Simulation summary

YTi4Cu3O12 [Im-3], -0.8% uniaxial strain along [111] by GGA-PBE => mean density of states in a window of roughly ±0.4 eV centred on E$_F$ 0.199 states/eV per atom, largest local spin magnetic moment μ$_{spin}$ 0.425 μ_B, strain energy per atom 0.540 meV/atom, axial stress under uniaxial loading (tensile positive) -1.942 GPa
C$_4$Ge$_4$Si$_7$Sn [P3m1] by GGA-PBE => mean density of states in a window of roughly ±0.4 eV centred on E$_F$ 0.279 states/eV per atom
CrMo$_5$N$_8$W$_2$ [Pm], -3% uniaxial strain along [010] by MS2 => mean density of states in a window of roughly ±0.4 eV centred on E$_F$ 0.382 states/eV per atom
TaSnW2S8 [Pmm2] by PBE+D3(BJ) => mean density of states in a window of roughly ±0.4 eV centred on E$_F$ 0.226 states/eV per atom
Al$_4$Co$_6$NbTa [Pmm2] by GGA-PBE => mean density of states in a window of roughly ±0.4 eV centred on E$_F$ 0.581 states/eV per atom, spin polarisation of the electronic states near the Fermi level 27.57 %, largest local spin magnetic moment μ$_{spin}$ 0.756 μ_B
S$_2$Ta [Pa$\bar{3}$] by LDA => mean density of states in a window of roughly ±0.4 eV centred on E$_F$ 0.822 states/eV per atom
Au2HgPb [P-6m2], at 0.5 GPa by LDA => mean density of states in a window of roughly ±0.4 eV centred on E$_F$ 0.357 states/eV per atom
LuCr4Al8 [I4/mmm], at 4 GPa by GGA-PBEsol => mean density of states in a window of roughly ±0.4 eV centred on E$_F$ 0.737 states/eV per atom
LiScN2I2 [P21/c] by TPSS => mean density of states in a window of roughly ±0.4 eV centred on E$_F$ 0.330 states/eV per atom
Ga5AlN5P [P3m1] by LDA => mean density of states in a window of roughly ±0.4 eV centred on E$_F$ 0.050 states/eV per atom
Nb2W2S7Se [P3m1], -1.5% uniaxial strain along [1-100] by LDA (remark: doubtful) => mean density of states in a window of roughly ±0.4 eV centred on E$_F$ 0.359 states/eV per atom
Ba2CuWO6 [P4/mmm], P4/mmm order with 33% unlike pairs by GGA-PBE => mean density of states in a window of roughly ±0.4 eV centred on E$_F$ 0.137 states/eV per atom
N$_6$Ti$_5$Zr [C2/m], +1% uniaxial strain along [100] by GGA-PBE => mean density of states in a window of roughly ±0.4 eV centred on E$_F$ 0.415 states/eV per atom, strain energy per atom 1.234 meV/atom, axial stress under uniaxial loading (tensile positive) 3.914 GPa
V2NbMoO8 [Cmmm] by GGA-PBE => mean density of states in a window of roughly ±0.4 eV centred on E$_F$ 0.503 states/eV per atom, spin polarisation of the electronic states near the Fermi level 58.14 %, largest local spin magnetic moment μ$_{spin}$ 1.408 μ_B
TaSSe [P-6m2] by PBE+D3(BJ) (remark: doubtful) => mean density of states in a window of roughly ±0.4 eV centred on E$_F$ 0.644 states/eV per atom
BiGaMn$_2$Pt$_2$ [R3m], no spin by SCAN => mean density of states in a window of roughly ±0.4 eV centred on E$_F$ 1.633 states/eV per atom
C$_2$SiTi$_3$ [P6$_3$/mmc], -0.5% uniaxial strain along [1-100] by r²SCAN => mean density of states in a window of roughly ±0.4 eV centred on E$_F$ 0.302 states/eV per atom, strain energy per atom 0.352 meV/atom, axial stress under uniaxial loading (tensile positive) -1.738 GPa
AlCo$_4$Ta [P$\bar{3}$m1], spins alternating (11-20) planes by GGA-PBEsol (remark: doubtful: the cell isn't fully relaxed) => mean density of states in a window of roughly ±0.4 eV centred on E$_F$ 1.203 states/eV per atom, spin polarisation of the electronic states near the Fermi level -14.27 %, largest local spin magnetic moment μ$_{spin}$ 0.892 μ_B, ΔE vs. the FM-initialized calculation 0.26 meV per Co atom
TaNb5N6 [Imm2], -2% uniaxial strain along [001] by r²SCAN => mean density of states in a window of roughly ±0.4 eV centred on E$_F$ 0.102 states/eV per atom, strain energy per atom 7.703 meV/atom, axial stress under uniaxial loading (tensile positive) -10.95 GPa
ordered Fe$_2$As$_{0.5}$P$_{0.5}$ [P2$_1$/m], no spin by GGA-PBE => mean density of states in a window of roughly ±0.4 eV centred on E$_F$ 1.543 states/eV per atom, energy difference E − E(FM start) 126.9 meV per Fe atom
Ir$_2$O$_8$RuTi [Cmm2], -1.6% uniaxial strain along [010] by GGA-PBEsol => mean density of states in a window of roughly ±0.4 eV centred on E$_F$ 0.481 states/eV per atom
GeMoSi$_7$W$_3$ [Cm], +1.2% biaxial strain in the (001) plane by r2SCAN+rVV10 => mean density of states in a window of roughly ±0.4 eV centred on E$_F$ 0.116 states/eV per atom
N$_2$Nb$_3$O$_3$ [Cmc2$_1$] by AM05 => mean density of states in a window of roughly ±0.4 eV centred on E$_F$ 0.271 states/eV per atom
Ta5TiC6 [C2/m] by GGA-PBE => mean density of states in a window of roughly ±0.4 eV centred on E$_F$ 0.310 states/eV per atom